Computed values

monoclinic PtTiS2Se2 (space group #12), on the lattice of SnPtS2Se2
functional: rVV10
lowest optical phonon at the zone centre (negative if imaginary): -141.2 cm⁻¹

tetragonal IrTa (space group #123)
functional: DFT-PBEsol
lowest optical phonon at the zone centre (negative if imaginary): 126.3 cm⁻¹

trigonal Y3AsTe2 (space group #164), -0.75% biaxial strain in the (0001) plane
functional: DFT (r2SCAN)
lowest optical phonon at the zone centre (negative if imaginary): 81.95 cm⁻¹

rhombohedral Sc2MgC (space group #166)
functional: DFT (r2SCAN)
lowest optical phonon at the zone centre (negative if imaginary): 93.76 cm⁻¹
resistivity from phonons at 300 K (in the basal plane): 16.78 μΩ cm
resistivity from phonons at 300 K (along c): 287.9 μΩ cm
electron-phonon coupling constant λ: 0.212
electrons' mean free path at 300 K: 8.923 nm

triclinic Ag2SrSiS3Se (space group #1)
functional: DFT-PBEsol
lowest optical phonon at the zone centre (negative if imaginary): 43.41 cm⁻¹

tetragonal Ga3AlN4 (space group #121)
functional: DFT-PBEsol
lowest optical phonon at the zone centre (negative if imaginary): 201.1 cm⁻¹
mean electronic relative permittivity: 5.559
long-wavelength refractive index (mean over directions): 2.358
birefringence (extraordinary less ordinary index): -0.002

rhombohedral AuCs2I (space group #166)
functional: vdW-DF2
lowest optical phonon at the zone centre (negative if imaginary): 41.79 cm⁻¹

τ-manganese aluminum, -1.6% biaxial strain in the (110) plane
functional: SevenNet-l3i5 (machine-learned potential)
lowest optical phonon at the zone centre (negative if imaginary): 266.7 cm⁻¹

tetragonal Ir3Ti2Li (space group #123)
functional: hybrid DFT (HSE06)
lowest optical phonon at the zone centre (negative if imaginary): 101.5 cm⁻¹

cubic PdMoNbZr (space group #216)
functional: MACE-MPA-0 (machine-learned potential)
lowest optical phonon at the zone centre (negative if imaginary): 132.1 cm⁻¹

orthorhombic MgCd2SeTe2 (space group #44)
functional: DFT (r2SCAN)
lowest optical phonon at the zone centre (negative if imaginary): 35.29 cm⁻¹
mean lattice thermal conductivity at 300 K: 4.452 W/(m K)
mean lattice thermal conductivity at 300 K with a single isotope of each element: 4.549 W/(m K)

trigonal BiSbSSe2 (space group #156)
functional: optPBE-vdW
lowest optical phonon at the zone centre (negative if imaginary): 41.50 cm⁻¹